Computed values

clean (110) surface of tungsten, reaction Zr(NMe2)4 → C8H23N4Zr* + H* (by C-H scission; Zr(NMe2)4 = tetrakis(dimethylamido)zirconium) at a full inhibitor layer of aniline (bound by aniline → C6H6N* + ½ H2; 2.0 per nm²), slab cell with a surface area of 1.48 nm²; r2SCAN+rVV10; Bader charge of the reacting W atom at the transition state: 0.20 e; Bader charge of the reacting C atom at the transition state: 0.25 e; Bader charge of the reacting H atom at the transition state: -0.21 e